Computed values

| crystal | symmetry | case | functional | remark | result |
|---|---|---|---|---|---|
| LaV0.5Fe0.5O3 | P21/c | random solid solution | r²SCAN+U | - | mean nearest neighbour distances (V–O) 2.01 Å; mean nearest neighbour distances (Fe–O) 2.02 Å |
| rhombohedral silver bismuth diselenide | R-3m | nitrogen-for-selenium substitution | HSE06 hybrid DFT | - | transition level above valence band (0/-1) 0.00 eV; transition level below conduction band (0/-1) 0.72 eV |
| Y6TaO12 | R-3 | (0001) surface, ending in 3 O over 3 O and 3 Y | r2SCAN meta-GGA | - | tensile surface stress averaged over directions 2.2 N/m |
| NiP2W | P63/mmc | neutral missing tungsten atom, tungsten-rich environment | r2SCAN meta-GGA | - | formation energy 2.79 eV |
| BCsFeO11P3 | Pnma | (001)-oriented surface, top layer 2 O, then O | r²SCAN+U | - | theoretical gap at face 2.07 eV |
| B4Co11Tb3 | P6/mmm | (0001)-oriented surface, top layer 3 Co, then TbB2, 3 Co and TbB2 | r2SCAN meta-GGA | - | work function 4.56 eV |
| delafossite CuAlO2 | R-3m | interstitial Al | r²SCAN with HSE06 band edges | further charges may be stable | transition level above valence band (+3/+2) 0.73 eV; transition level below conduction band (+3/+2) 2.75 eV; transition level above valence band (+2/+1) 1.69 eV; transition level below conduction band (+2/+1) 1.79 eV |
| 2H-MoSeS | P63mc | Se on S's site, in the growth that favours it most | r²SCAN+rVV10 with HSE06 band edges | - | formation energy with Fermi level at valence band top (charge 0) -0.03 eV |